Calculated properties

According to r2SCAN ΔSCF on r2SCAN+rVV10 geometries, a Mo atom (in Cl2MoO2; bonded to 2 Cl and 2 O, and to 3 Al of the surface) of reacted MoO2Cl2 (split into ClMo (on Al), 2 × O (on Al) and Cl (on Al)) on clean Al(111) surface (coverage 0.91 × 10¹⁴ cm⁻²) (remark: not checked against measurements; other products may be lower; less sure for a transition metal in a compound) has a Mo 3d5/2 core-level shift relative to Mo bonded to 2 O and 2 Cl in gas-phase MoO₂Cl₂ after adding the work function of the adsorbate-free surface of -8.01 eV, a ΔE_B(Mo 3d5/2), initial-state part (vs. Mo bound to 2 O and 2 Cl in gas-phase MoO₂Cl₂, adsorbate-free surface WF added) of -3.92 eV and a final-state (screening) part of the Mo 3d5/2 shift (relative to Mo bonded to 2 O and 2 Cl in gaseous MoO2Cl2, after adding the adsorbate-free surface's work function) of -4.09 eV.